{"formula": "Li2MgSiTe4", "sg": "I-4", "xc": "r²SCAN", "total magnetic moment per atom [μ_B/atom]": 0.0}
{"formula": "LaMg2Sn2", "sg": "#139", "xc": "r²SCAN", "E_form [eV atom⁻¹]": -0.5}